Relaxed structures from a DFT study of a Ga vacancy near the interface of pseudomorphic Al0.25Ga0.75N on GaN(0001)

They can include metastable forms and reference structures, such as a clean host or a free molecule. Learned potentials proposed many of the starting structures, and made any amorphous part.

A periodic cell (Al40Ga279N320, charge -1, net moment 2 μB), relaxed in HSE06:
639
Lattice="12.7344 11.0283 0 -12.7344 11.0283 0 0 0 25.7721" pbc="T T T"
N -0.001 1.836 0.715
N -4.783 4.595 0.718
N -1.595 4.597 0.715
N 4.791 4.599 0.726
N -6.37 7.351 0.671
N -3.188 7.356 0.716
N -0.009 7.36 0.681
N 3.194 7.366 0.725
N 6.369 7.354 0.672
N -11.143 10.105 0.716
N -7.961 10.105 0.717
N -4.776 10.108 0.715
N -1.597 10.111 0.717
N 1.592 10.11 0.716
N 4.775 10.113 0.716
N 7.96 10.109 0.715
N 11.138 10.104 0.718
N -9.549 12.856 0.681
N -6.368 12.868 0.717
N -3.186 12.867 0.671
N -0.002 12.869 0.715
N 3.182 12.867 0.67
N 6.366 12.87 0.714
N 9.549 12.866 0.668
N -4.774 15.622 0.717
N -1.59 15.621 0.715
N 1.588 15.621 0.715
N 4.774 15.622 0.715
N -3.184 18.381 0.716
N -0.002 18.377 0.67
N 3.181 18.381 0.715
N 1.612 4.608 0.825
Ga -3.173 3.674 1.329
Ga 0.045 3.703 1.296
Ga 3.154 3.692 1.318
Ga -4.78 6.434 1.337
Ga -1.587 6.425 1.338
Ga 1.59 6.401 1.318
Ga -6.369 9.183 1.339
Ga -0.002 9.182 1.343
Ga 6.368 9.187 1.339
Ga -4.773 11.949 1.338
Ga 1.595 11.949 1.338
Ga -11.149 11.957 1.338
Ga -7.968 11.951 1.343
Ga -1.599 11.95 1.339
Ga 4.772 11.953 1.338
Ga 7.968 11.954 1.334
Ga 11.145 11.958 1.329
Ga -3.184 14.699 1.339
Ga 3.182 14.699 1.338
Ga -4.781 17.464 1.34
Ga -1.588 17.464 1.338
Ga 1.585 17.464 1.337
Ga 4.778 17.464 1.337
Ga -0.002 20.214 1.337
Ga 4.778 6.436 1.351
Ga -9.555 9.191 1.351
Ga -3.185 9.187 1.351
Ga 3.183 9.193 1.357
Ga 9.551 9.192 1.35
Ga -6.367 14.703 1.357
Ga -0.001 14.704 1.351
Ga 6.368 14.706 1.35
N -3.189 3.674 3.294
N -0.011 3.67 3.303
N 3.205 3.664 3.311
N -4.779 6.435 3.297
N -1.592 6.437 3.3
N 4.779 6.436 3.306
N 1.591 6.46 3.311
N -9.552 9.188 3.305
N -6.367 9.186 3.297
N -3.185 9.192 3.305
N -0.003 9.196 3.3
N 3.186 9.198 3.309
N 6.367 9.19 3.297
N 9.549 9.189 3.305
N -11.14 11.946 3.3
N -7.957 11.943 3.3
N -4.773 11.948 3.297
N 7.959 11.949 3.295
N 11.138 11.945 3.294
N -1.595 11.951 3.297
N 1.593 11.951 3.296
N 4.773 11.951 3.297
N -6.36 14.704 3.309
N -3.182 14.703 3.297
N 0 14.705 3.304
N 3.182 14.703 3.296
N 6.364 14.705 3.305
N -4.777 17.463 3.298
N -1.59 17.462 3.297
N 1.589 17.461 3.296
N 4.775 17.462 3.296
N -0.001 20.214 3.297
Ga -0.002 1.846 3.921
Ga -4.773 4.595 3.928
Ga -1.587 4.59 3.921
Ga 1.593 4.597 3.882
Ga 4.774 4.592 3.935
Ga -3.182 7.35 3.93
Ga -6.367 7.351 3.934
Ga 0.002 7.353 3.934
Ga 3.179 7.354 3.935
Ga 6.367 7.353 3.937
Ga -11.145 10.113 3.93
Ga -7.959 10.108 3.932
Ga -4.777 10.109 3.931
Ga -1.593 10.111 3.932
Ga 1.59 10.11 3.933
Ga 4.777 10.113 3.933
Ga 7.959 10.112 3.93
Ga 11.143 10.113 3.928
Ga -9.55 12.869 3.934
Ga -6.368 12.865 3.933
Ga -3.185 12.867 3.935
Ga -0.001 12.865 3.932
Ga 3.183 12.867 3.935
Ga 6.369 12.867 3.93
Ga 9.553 12.868 3.928
Ga -4.774 15.624 3.934
Ga -1.593 15.624 3.932
Ga 1.592 15.624 3.932
Ga 4.774 15.624 3.931
Ga -3.184 18.38 3.932
Ga -0.001 18.381 3.934
Ga 3.182 18.38 3.931
N -0.001 1.835 5.888
N -4.777 4.596 5.888
N -1.595 4.597 5.888
N 1.593 4.597 5.873
N 4.78 4.598 5.896
N -6.369 7.352 5.891
N -3.186 7.354 5.89
N -0.004 7.356 5.895
N 3.187 7.356 5.896
N 6.369 7.354 5.894
N -11.144 10.107 5.89
N -7.959 10.108 5.891
N -4.777 10.11 5.89
N -1.593 10.112 5.891
N 1.591 10.112 5.891
N 4.776 10.112 5.891
N 7.958 10.11 5.889
N 11.142 10.108 5.888
N -9.55 12.862 5.895
N -6.367 12.866 5.892
N -3.184 12.867 5.892
N -0.001 12.867 5.89
N 3.183 12.867 5.891
N 6.366 12.867 5.889
N 9.55 12.866 5.889
N -4.773 15.624 5.892
N -1.592 15.624 5.89
N 1.591 15.623 5.89
N 4.773 15.624 5.889
N -3.183 18.38 5.89
N -0.001 18.379 5.891
N 3.182 18.379 5.889
Ga -3.182 3.677 6.519
Ga 0.004 3.679 6.507
Ga 3.179 3.679 6.511
Ga -4.775 6.433 6.522
Ga -1.593 6.432 6.52
Ga 1.591 6.429 6.511
Ga 4.775 6.434 6.524
Ga -9.552 9.191 6.523
Ga -6.368 9.19 6.524
Ga -3.185 9.19 6.523
Ga -0.001 9.191 6.524
Ga 3.183 9.191 6.524
Ga 6.367 9.192 6.524
Ga 9.551 9.191 6.522
Ga -11.145 11.948 6.52
Ga -7.96 11.947 6.524
Ga -4.777 11.947 6.524
Ga -1.592 11.948 6.524
Ga 1.591 11.947 6.524
Ga 4.776 11.948 6.524
Ga 7.96 11.949 6.521
Ga 11.144 11.949 6.519
Ga -6.368 14.705 6.525
Ga -3.184 14.705 6.525
Ga 0 14.705 6.524
Ga 3.183 14.705 6.524
Ga 6.367 14.705 6.522
Ga -4.775 17.462 6.525
Ga -1.593 17.462 6.524
Ga 1.591 17.462 6.524
Ga 4.774 17.461 6.523
Ga -0.001 20.22 6.522
N -3.185 3.676 8.479
N 0 3.677 8.475
N 3.183 3.677 8.475
N -4.777 6.433 8.48
N -1.594 6.434 8.479
N 1.591 6.434 8.475
N 4.776 6.434 8.483
N -9.552 9.19 8.483
N -6.368 9.19 8.481
N -3.185 9.191 8.483
N -0.001 9.193 8.482
N 3.183 9.193 8.485
N 6.367 9.191 8.481
N 9.55 9.19 8.482
N -11.144 11.946 8.479
N -7.958 11.946 8.482
N -4.776 11.947 8.482
N -1.592 11.948 8.482
N 1.591 11.949 8.481
N 4.775 11.948 8.481
N 7.957 11.947 8.479
N 11.141 11.947 8.478
N -6.366 14.704 8.485
N -3.184 14.705 8.482
N -0.001 14.705 8.484
N 3.182 14.705 8.481
N 6.366 14.705 8.482
N -4.775 17.462 8.482
N -1.593 17.461 8.481
N 1.591 17.461 8.481
N 4.774 17.461 8.481
N -0.001 20.218 8.48
Ga -0.001 1.839 9.109
Ga -4.774 4.596 9.114
Ga -1.592 4.595 9.109
Ga 1.592 4.596 9.108
Ga 4.772 4.595 9.112
Ga -6.368 7.352 9.113
Ga -3.184 7.351 9.114
Ga 0 7.352 9.108
Ga 3.181 7.351 9.112
Ga 6.366 7.353 9.114
Ga -11.145 10.111 9.114
Ga -7.959 10.11 9.115
Ga -4.777 10.11 9.116
Ga -1.592 10.11 9.116
Ga 1.59 10.111 9.116
Ga 4.776 10.111 9.116
Ga 7.957 10.111 9.115
Ga 11.143 10.111 9.114
Ga -9.552 12.868 9.108
Ga -6.368 12.865 9.116
Ga -3.184 12.867 9.114
Ga -0.001 12.865 9.117
Ga 3.183 12.867 9.114
Ga 6.367 12.866 9.115
Ga 9.55 12.867 9.11
Ga -4.775 15.624 9.117
Ga -1.594 15.624 9.117
Ga 1.592 15.624 9.117
Ga 4.774 15.624 9.116
Ga -3.184 18.38 9.116
Ga -0.001 18.381 9.113
Ga 3.183 18.379 9.116
N -0.001 1.835 11.069
N -4.775 4.597 11.072
N -1.595 4.597 11.069
N 1.593 4.597 11.068
N 4.772 4.597 11.072
N -6.369 7.352 11.068
N -3.185 7.35 11.072
N -0.001 7.353 11.065
N 3.183 7.35 11.072
N 6.367 7.353 11.069
N -11.146 10.11 11.072
N -7.958 10.11 11.073
N -4.779 10.111 11.074
N -1.591 10.112 11.074
N 1.588 10.112 11.074
N 4.777 10.112 11.074
N 7.956 10.111 11.073
N 11.144 10.11 11.072
N -9.551 12.866 11.065
N -6.368 12.863 11.074
N -3.184 12.867 11.069
N -0.001 12.864 11.075
N 3.183 12.867 11.069
N 6.366 12.864 11.073
N 9.549 12.866 11.066
N -4.773 15.625 11.075
N -1.595 15.625 11.075
N 1.593 15.625 11.075
N 4.772 15.625 11.074
N -3.184 18.378 11.074
N -0.001 18.38 11.068
N 3.182 18.377 11.074
Ga -3.184 3.674 11.707
Ga -0.001 3.677 11.694
Ga 3.182 3.674 11.706
Ga -4.779 6.434 11.71
Ga -1.591 6.434 11.707
Ga 1.589 6.434 11.706
Ga 4.776 6.434 11.708
Ga -9.552 9.19 11.698
Ga -6.368 9.188 11.711
Ga -3.185 9.19 11.698
Ga -0.001 9.188 11.709
Ga 3.183 9.19 11.698
Ga 6.366 9.189 11.711
Ga 9.55 9.191 11.699
Ga -11.142 11.949 11.706
Ga -7.963 11.949 11.709
Ga -4.775 11.948 11.711
Ga -1.595 11.949 11.712
Ga 1.593 11.949 11.712
Ga 4.773 11.949 11.711
Ga 7.96 11.949 11.71
Ga 11.14 11.949 11.707
Ga -6.369 14.705 11.698
Ga -3.185 14.702 11.712
Ga -0.001 14.705 11.701
Ga 3.183 14.702 11.712
Ga 6.366 14.704 11.699
Ga -4.778 17.463 11.711
Ga -1.591 17.463 11.712
Ga 1.589 17.463 11.711
Ga 4.776 17.463 11.711
Ga -0.001 20.216 11.71
N -0.001 3.676 13.642
N -9.552 9.189 13.646
N -3.185 9.191 13.646
N 3.183 9.191 13.646
N 9.549 9.19 13.647
N -6.368 14.704 13.646
N -0.001 14.704 13.649
N 6.365 14.704 13.647
N -3.186 3.641 13.667
N 3.183 3.641 13.667
N -4.808 6.451 13.67
N -1.564 6.451 13.667
N 1.56 6.451 13.667
N 4.805 6.451 13.67
N -6.368 9.155 13.671
N -0.002 9.157 13.67
N 6.366 9.156 13.671
N -11.114 11.964 13.667
N -7.99 11.964 13.669
N -4.746 11.965 13.672
N -1.623 11.965 13.672
N 1.621 11.966 13.672
N 4.744 11.965 13.672
N 7.987 11.964 13.67
N 11.111 11.964 13.667
N -3.185 14.67 13.673
N 3.182 14.67 13.673
N -4.806 17.479 13.671
N -1.563 17.479 13.672
N 1.56 17.478 13.672
N 4.804 17.478 13.672
N -0.002 20.183 13.67
Ga -0.002 1.84 14.283
Ga -4.778 4.594 14.287
Ga -1.592 4.594 14.283
Ga 1.589 4.594 14.283
Ga 4.775 4.594 14.285
Al -6.369 7.352 14.274
Ga -3.186 7.354 14.286
Al -0.002 7.352 14.27
Ga 3.182 7.354 14.285
Al 6.366 7.353 14.273
Ga -11.143 10.108 14.286
Ga -7.962 10.108 14.287
Ga -4.775 10.108 14.289
Ga -1.595 10.108 14.288
Ga 1.592 10.108 14.287
Ga 4.773 10.109 14.288
Ga 7.96 10.109 14.289
Ga 11.14 10.108 14.287
Al -9.552 12.866 14.27
Ga -6.369 12.868 14.287
Al -3.185 12.866 14.275
Ga -0.001 12.868 14.29
Al 3.182 12.866 14.276
Ga 6.366 12.868 14.289
Al 9.549 12.866 14.271
Ga -4.778 15.623 14.288
Ga -1.592 15.623 14.29
Ga 1.589 15.622 14.29
Ga 4.776 15.622 14.289
Ga -3.185 18.383 14.289
Al -0.001 18.381 14.275
Ga 3.182 18.382 14.289
N -0.002 1.872 16.237
N -4.808 4.578 16.241
N -1.564 4.578 16.237
N 1.56 4.578 16.238
N 4.805 4.577 16.241
N -6.369 7.352 16.169
N -3.187 7.388 16.24
N -0.002 7.354 16.164
N 3.182 7.388 16.241
N 6.367 7.353 16.167
N -11.114 10.089 16.24
N -7.991 10.091 16.243
N -4.748 10.092 16.244
N -1.625 10.092 16.243
N 1.62 10.093 16.242
N 4.744 10.092 16.244
N 7.988 10.092 16.244
N 11.111 10.091 16.241
N -9.551 12.866 16.164
N -6.368 12.901 16.242
N -3.185 12.866 16.17
N -0.002 12.901 16.246
N 3.182 12.866 16.17
N 6.366 12.901 16.244
N 9.548 12.866 16.164
N -4.807 15.606 16.244
N -1.563 15.606 16.246
N 1.56 15.605 16.246
N 4.804 15.605 16.245
N -3.185 18.415 16.245
N -0.002 18.38 16.169
N 3.182 18.414 16.244
Ga -3.186 3.667 16.846
Al -0.003 3.675 16.838
Ga 3.181 3.667 16.844
Ga -4.784 6.436 16.849
Ga -1.588 6.437 16.842
Ga 1.582 6.437 16.844
Ga 4.782 6.438 16.844
Al -9.553 9.19 16.844
Ga -6.369 9.181 16.849
Al -3.186 9.19 16.844
Ga -0.002 9.182 16.846
Al 3.182 9.191 16.843
Ga 6.366 9.183 16.849
Al 9.55 9.191 16.845
Ga -11.138 11.95 16.842
Ga -7.968 11.951 16.846
Ga -4.771 11.951 16.85
Ga -1.601 11.951 16.85
Ga 11.133 11.951 16.846
Al -6.369 14.704 16.842
Ga -3.186 14.696 16.85
Al -0.002 14.704 16.846
Al 6.367 14.704 16.846
Ga -4.784 17.466 16.849
Ga -1.586 17.466 16.85
Ga 1.583 17.466 16.85
Ga 4.781 17.465 16.85
Ga -0.002 20.211 16.849
Ga 1.598 11.951 16.85
Ga 4.768 11.952 16.85
Ga 7.966 11.952 16.85
Ga 3.182 14.696 16.85
N -0.003 3.675 18.724
N -9.553 9.189 18.735
N -3.187 9.191 18.735
N 3.182 9.193 18.733
N 9.549 9.19 18.736
N -6.367 14.703 18.733
N -0.002 14.703 18.738
N 6.366 14.704 18.736
N -3.187 3.637 18.797
N 3.182 3.637 18.798
N -4.81 6.451 18.804
N -1.564 6.455 18.792
N 1.557 6.453 18.798
N 4.809 6.454 18.797
N -6.37 9.152 18.805
N -0.003 9.156 18.801
N 6.366 9.154 18.805
N -11.111 11.962 18.792
N -7.991 11.964 18.801
N -4.746 11.966 18.806
N -1.627 11.966 18.806
N 1.622 11.965 18.807
N 4.742 11.966 18.806
N 7.991 11.967 18.805
N 11.106 11.965 18.797
N -3.186 14.667 18.806
N 3.182 14.666 18.806
N -4.809 17.48 18.805
N -1.561 17.479 18.806
N 1.557 17.479 18.806
N 4.805 17.479 18.805
N -0.003 20.18 18.804
Ga -0.001 1.844 19.406
Ga -4.78 4.589 19.414
Ga -1.588 4.593 19.406
Ga 1.577 4.588 19.402
Ga 4.781 4.593 19.402
Al -6.368 7.351 19.41
Ga -3.185 7.358 19.412
Al -0.007 7.353 19.4
Ga 3.184 7.36 19.402
Al 6.366 7.353 19.409
Ga -11.139 10.106 19.411
Ga -7.969 10.104 19.411
Ga -4.771 10.104 19.412
Ga -1.602 10.104 19.412
Ga 1.596 10.103 19.412
Ga 4.767 10.105 19.412
Ga 7.966 10.107 19.413
Ga 11.135 10.109 19.414
Al -9.555 12.861 19.4
Ga -6.371 12.874 19.412
Al -3.187 12.866 19.411
Ga -0.002 12.873 19.412
Al 3.182 12.866 19.411
Ga 6.368 12.875 19.413
Al 9.553 12.868 19.413
Ga -4.785 15.619 19.411
Ga -1.587 15.619 19.412
Ga 1.583 15.619 19.412
Ga 4.782 15.619 19.412
Ga -3.185 18.39 19.412
Al -0.002 18.381 19.41
Ga 3.182 18.388 19.412
N 0.004 1.865 21.343
N -1.567 4.587 21.343
N -6.371 7.351 21.299
N -0.009 7.353 21.284
N 6.366 7.353 21.299
N -9.555 12.86 21.284
N -3.188 12.866 21.3
N 3.181 12.864 21.3
N 9.554 12.869 21.299
N -0.002 18.378 21.299
N -4.81 4.576 21.367
N 1.555 4.575 21.358
N 4.807 4.581 21.355
N -3.189 7.392 21.366
N 3.186 7.389 21.355
N -11.112 10.087 21.366
N -7.995 10.089 21.368
N -4.748 10.092 21.369
N -1.628 10.09 21.368
N 1.621 10.087 21.37
N 4.741 10.09 21.368
N 7.991 10.091 21.369
N 11.108 10.09 21.367
N -6.373 12.904 21.37
N -0.002 12.901 21.369
N 6.366 12.903 21.369
N -4.811 15.604 21.368
N -1.562 15.603 21.369
N 1.557 15.603 21.369
N 4.805 15.603 21.369
N -3.185 18.417 21.368
N 3.181 18.416 21.369
Ga 3.165 3.671 21.936
Ga 1.577 6.421 21.936
Ga -3.172 3.672 21.989
Al -0.016 3.668 22.008
Ga -4.784 6.434 21.974
Ga -1.587 6.431 21.975
Ga 4.779 6.437 21.968
Al -9.556 9.189 21.976
Ga -6.371 9.18 21.974
Al -3.188 9.188 21.976
Ga -0.005 9.174 21.975
Al 3.182 9.186 21.975
Ga 6.367 9.184 21.974
Al 9.552 9.192 21.976
Ga -1.603 11.95 21.974
Ga 1.597 11.948 21.975
Ga -11.144 11.954 21.974
Ga -7.977 11.952 21.975
Ga -4.774 11.952 21.975
Ga 4.768 11.952 21.974
Ga 7.973 11.956 21.976
Ga 11.144 11.961 21.989
Al -6.374 14.706 21.974
Ga -3.187 14.695 21.973
Al -0.002 14.703 21.975
Ga 3.182 14.694 21.974
Al 6.368 14.705 21.976
Ga -4.785 17.466 21.974
Ga -1.586 17.465 21.974
Ga 1.581 17.465 21.974
Ga 4.781 17.465 21.974
Ga -0.004 20.211 21.974
N 3.409 3.506 23.847
N -0.126 3.604 23.803
N 1.557 6.716 23.847
N -3.213 3.642 23.935
N -4.819 6.454 23.929
N -1.573 6.457 23.927
N 4.818 6.459 23.928
N -6.369 9.146 23.93
N -9.556 9.185 23.869
N -3.191 9.191 23.869
N -0.014 9.164 23.932
N 3.19 9.202 23.869
N 6.367 9.153 23.931
N 9.546 9.18 23.868
N -7.99 11.95 23.932
N 11.097 11.939 23.935
N -11.114 11.953 23.927
N -4.745 11.967 23.931
N -1.631 11.972 23.93
N 1.623 11.966 23.931
N 4.74 11.972 23.93
N 7.99 11.966 23.931
N -6.356 14.705 23.869
N -3.182 14.664 23.93
N -0.002 14.702 23.867
N 3.178 14.663 23.93
N 6.355 14.706 23.868
N -4.81 17.479 23.93
N -1.559 17.477 23.93
N 1.554 17.477 23.93
N 4.804 17.48 23.93
N -0.004 20.169 23.929
Ga 0.001 1.895 24.525
Ga -4.783 4.59 24.534
Ga -1.542 4.569 24.524
Al -6.371 7.348 24.542
Ga -3.192 7.349 24.534
Al 6.375 7.358 24.545
Ga -11.15 10.105 24.534
Ga -7.966 10.093 24.536
Ga -4.776 10.105 24.534
Ga -1.609 10.114 24.536
Ga 1.592 10.104 24.535
Ga 4.776 10.116 24.536
Ga 7.967 10.11 24.532
Ga 11.134 10.106 24.534
Ga -6.374 12.87 24.535
Al -3.188 12.867 24.543
Ga -0.003 12.87 24.533
Al 3.182 12.866 24.542
Ga 6.37 12.875 24.532
Al 9.559 12.872 24.536
Ga -4.773 15.621 24.537
Ga -1.587 15.619 24.533
Ga 1.585 15.619 24.533
Ga 4.775 15.619 24.533
Ga -3.184 18.384 24.534
Al -0.003 18.378 24.542
Ga 3.179 18.384 24.533
Ga 4.809 4.621 24.566
Al -0.057 7.367 24.571
Ga 3.222 7.371 24.565
Al -9.568 12.811 24.571
